DFT results

At the DFT (r2SCAN) level, N on O's site next to Sr on Hf's site in monoclinic HfO2 (space group P21/c) (charge -1, on the O site with 3 Hf at 2.04 to 2.14 Å, atom: Hf with 6 O at 1.96 to 2.40 Å and 1 N at 2.10 Å, 2.1 Å from the defect) shows a ground-state Bader charge of Hf of 2.55 e and a Hf Bader charge variation ΔQ with respect to the perfect lattice of -0.10 e.
According to r2SCAN+rVV10, the ligand transfer O* + SOCl2 → O-SOCl* + Cl*, which hands Cl to a top Sc atom (originally bonded to 5 O) on Sc₂O₃ (bixbyite), (111) surface, no adsorbates (1.67 nm² cell) (remark: not checked against measurements; the ligand ends on another atom) has a reaction energy ΔE_r from the isolated reactants to the product of -3.21 eV and a product energy relative to the isolated reactants, at the most favourable site found of -3.42 eV.